First-principles data

trigonal ReMoWO9 in P3m1 | r2SCAN meta-GGA (remark: doubtful) | mean distance to the nearest neighbour: 1.875 Å
trigonal TiVS2Te2 in P3m1, on the lattice of MoVS2Te2 | PBE+D3(BJ) | mean distance to the nearest neighbour: 2.476 Å | mean distance from the Ti site to its 6 nearest neighbours: 2.580 Å
trigonal CuCdO2 in P3m1, on the lattice of CuZnO2 | DFT-LDA | mean distance to the nearest neighbour: 1.890 Å
monoclinic HfTiCo3GeSi3 in Pm, +4.5% shear strain between [010] and [001] | DFT (PBE) | mean distance to the nearest neighbour: 2.386 Å | shortest distance from Hf to its first shell of neighbours: 2.632 Å | longest distance from Hf to its first shell of neighbours: 3.187 Å
orthorhombic Pb2ZrHfO6 in Amm2, on the lattice of Pb2ZrTiO6 | DFT (PBEsol) | mean distance to the nearest neighbour: 2.099 Å | mean distance from the Hf site to its 5 nearest neighbours: 2.014 Å
spinel zinc indate in Fd-3m, +1% biaxial strain in the (001) plane, other dimensions held | DFT (PBE) | mean distance to the nearest neighbour: 2.116 Å | shortest distance from O to its first shell of neighbours: 2.076 Å | longest distance from O to its first shell of neighbours: 2.224 Å
cubic potassium tantalate, -3% biaxial strain in the (001) plane, other dimensions held | DFT (PBEsol) | mean distance to the nearest neighbour: 2.105 Å | shortest distance from K to its first shell of neighbours: 2.733 Å | longest distance from K to its first shell of neighbours: 2.776 Å
copper(I) chloride (CuCl), 2D form | DFT (PBEsol) | mean distance to the nearest neighbour: 2.339 Å | height between the outermost atoms: 3.329 Å | lattice constant a: 3.703 Å | mean distance from the Cl site to its 4 nearest neighbours: 2.349 Å
trigonal platinum diselenide (PtSe2) in P-3m1, on the lattice of HfSe2 | PBE+D3(BJ) | mean distance to the nearest neighbour: 2.522 Å | mean distance from the Pt site to its 6 nearest neighbours: 2.522 Å
monoclinic Ta2Nb2V2C5N in Pm, +2% biaxial strain in the (001) plane, other dimensions held | DFT (PBEsol) | mean distance to the nearest neighbour: 2.103 Å | shortest distance from Nb to its first shell of neighbours: 2.169 Å | longest distance from Nb to its first shell of neighbours: 2.202 Å
monoclinic Na2H3CO4F in P21/m, +2% biaxial strain in the (010) plane, other dimensions held | r2SCAN meta-GGA | mean distance to the nearest neighbour: 1.366 Å | shortest distance from Na to its first shell of neighbours: 2.348 Å | longest distance from Na to its first shell of neighbours: 2.537 Å
rhombohedral Li2TaNbO6 in R3, +4.5% uniaxial strain along [1-100], other dimensions held | DFT (PBEsol) | mean distance to the nearest neighbour: 1.939 Å | shortest distance from Li to its first shell of neighbours: 2.073 Å | longest distance from Li to its first shell of neighbours: 2.359 Å
In2GaAlO6 in P-6m2, +3% uniaxial strain along [11-20], other dimensions held | DFT-LDA | mean distance to the nearest neighbour: 1.954 Å | shortest distance from O to its first shell of neighbours: 1.864 Å | longest distance from O to its first shell of neighbours: 2.189 Å
trigonal Bi3As3Te4Se2 in P3m1, on the lattice of Bi3Sb3Te4Se2 | PBE+D3(BJ) | mean distance to the nearest neighbour: 2.948 Å | mean distance from the As site to its 6 nearest neighbours: 2.962 Å
monoclinic CoPtSi2 in P21, +2.25% biaxial strain in the (010) plane, other dimensions held | DFT (PBEsol) | mean distance to the nearest neighbour: 2.379 Å | shortest distance from Si to its first shell of neighbours: 2.332 Å | longest distance from Si to its first shell of neighbours: 3.159 Å
monoclinic ordered Al2S1.5Se1.5 in P2/m, +1.5% uniaxial strain along [100], other dimensions held | PBE+D3(BJ) | mean distance to the nearest neighbour: 2.408 Å | shortest distance from Se to its first shell of neighbours: 2.439 Å | longest distance from Se to its first shell of neighbours: 2.725 Å